When Pd6Sn2Si [P-62m] is calculated with GGA-PBEsol, the average DOS within approximately ±0.2 eV of the Fermi level is 0.235 states/eV per atom, the Hill shear modulus is 51.96 GPa, the Young's modulus (Voigt–Reuss–Hill average) is 141.3 GPa, the elastic modulus C$_{11}$ is 245.1 GPa, the elastic modulus C$_{12}$ is 140.4 GPa and the elastic modulus C$_{13}$ is 144.9 GPa.